DFT results

Task: estimate the M06-SX result for GaNi2Ca (R-3m).
Answer: calculated bandgap energy 0.00 eV

Q: What does HSE give for PtFrF6 (R-3m) (+2% biaxial strain in (0001), no Poisson relaxation)?
A: The density of electronic states g(E) within roughly 0.2 eV on either side of the Fermi level is 0.667 states/eV per atom, the energy relative to the unstrained structure is -0.495 meV atom⁻¹ and the ⟨σ∥⟩ (tension positive) is 0.151 GPa.

Q: What does r²SCAN give for ZnPdPtHf (I-4m2)?
A: The phonon resistivity ρph perpendicular to c at T = 300 K is 29.33 μΩ·cm, the c-axis electron-phonon resistivity at 300 K is 160.7 μΩ·cm, the electron-phonon mass enhancement parameter λ is 0.172 and the electron mean free path at 300 K is 13.08 nm.

Task: estimate the GW (G0W0@r²SCAN) result for ordered ZnSiP0.5As1.5 (C2) (under biaxial strain of +2% in the (001) plane).
Answer: calculated bandgap energy 1.67 eV

Q: What does GGA-PBEsol give for GaZr2Sb3 (P-4m2)?
A: The min. optical phonon freq. at Γ (imag. as negative) is 86.66 cm-1, the phonon resistivity ρph perpendicular to c at T = 300 K is 19.80 μΩ·cm, the c-axis electron-phonon resistivity at 300 K is 121.4 μΩ·cm, the electron-phonon mass enhancement parameter λ is 0.347 and the electron mean free path at 300 K is 8.821 nm.

Q: What does r²SCAN give for wurtzite gallium nitride (P63mc) (under biaxial strain of +3% in the (11-20) plane)?
A: The isotropically averaged refractive index n(λ → ∞) is 2.385.
Measurements on unstrained GaN (wurtzite, P63mc) find a refractive index of 2.33 (visible range).

Q: What does OFR2 give for ordered Hg0.75Zn0.25Se0.5Te0.5 (Amm2)?
A: The atomic volume is 30.0 Å³/atom.

Q: What does HSE give for Cu3Mg2P (R-3m)?
A: The atomic volume is 14.3 Å³/atom.

Q: What does SCAN give for half-Heusler BiRhZr (under biaxial strain of +1% in the (001) plane)?
A: The energy relative to the unstrained structure is 3.379 meV atom⁻¹ and the ⟨σ∥⟩ (tension positive) is 2.421 GPa.

Q: What does HSE give for Fe5Mn3 (R32)?
A: The min. optical phonon freq. at Γ (imag. as negative) is -786.5 cm-1.

Q: What does GGA-PBEsol give for CaMg3 (P63/mmc)?
A: The ρ(300 K) is 12.7 μΩ·cm.

Task: estimate the PBEsol+SOC result for VNbHfN3 (P312).
Answer: density of electronic states g(E) within roughly 0.4 eV on either side of the Fermi level 0.465 states/eV per atom, maximum site-projected spin moment 1.040 μ_B and maximum absolute m_orb over all atomic sites 0.035 μ_B

Q: What does GGA-PBEsol give for In3YN4 (P-43m) (remark: doubtful: two programs disagree under PBEsol)?
A: The average electronic part of the relative permittivity is 7.926 and the isotropically averaged refractive index n(λ → ∞) is 2.815.

Q: What does PET-OMat-S (machine-learned potential) give for AlCoRhZr (F-43m) (remark: not the ground state; without LO-TO splitting)?
A: The highest phonon wavenumber at q = 0 (without LO–TO splitting) is 270 cm-1.

Q: What does GGA-PBEsol give for Lu2S (P63mc)?
A: The E_form is -1.28 eV per atom.

Q: What does rev-vdW-DF2 give for AlCo3Mn2 (Cmmm)?
A: The net spin moment is 1.34 μB/atom.

Task: estimate the r²SCAN result for IrPTe (P213).
Answer: atomic volume 18.6 Å³/atom

Q: What does SCAN+rVV10 give for WTe3Se8 (R-3m) (P = 1 GPa) (remark: doubtful)?
A: The density of electronic states g(E) within roughly 0.4 eV on either side of the Fermi level is 0.359 states/eV per atom.

Q: What does rMS-RPBEl give for W3NbTa (I4mm) (remark: doubtful: it includes the strain energy of another functional's geometry)?
A: The E_form is -0.09 eV per atom.

Q: What does GGA-PBEsol give for AgPt3Ca2 (R-3m)?
A: The resistivity–mean free path product in the basal plane is 14.08 10⁻¹⁶ Ω m², the ρ × λ parallel to the c axis is 15.49 10⁻¹⁶ Ω m², the ν (Hill average) is 0.309, the longitudinal sound speed in the polycrystalline material is 4.222 km s⁻¹, the polycrystalline transverse sound velocity is 2.218 km s⁻¹ and the elastic-constant Debye temperature TD is 277.5 K.

Task: estimate the r²SCAN result for HfCr5Ga2 (P-4m2).
Answer: ρ 9.114 g/cm3, average distance from each atom to its closest neighbor 2.323 Å, lattice parameter along the a axis 4.735 Å, lattice constant c 4.697 Å and average Hf-site bond length (2 nearest neighbors) 2.349 Å

Q: What does r²SCAN+D3(BJ)-ATM give for InRuBa2O6 (Fm-3m) (under biaxial strain of +1.5% in the (111) plane) (remark: not the ground state)?
A: The maximum site-projected spin moment is 1.766 μ_B, the energy relative to the unstrained structure is 5.587 meV atom⁻¹ and the ⟨σ∥⟩ (tension positive) is 4.254 GPa.

Task: estimate the DFT-LDA result for GaB3As3Sb (P3m1).
Answer: compression modulus 111 GPa

Q: What does EAM (force field) give for Ti2AgAl3 (P2/m) (remark: doubtful: it relaxed to a cell whose proportions differ from the given one's by over 8%)?
A: The atomic volume is 17.4 Å³/atom.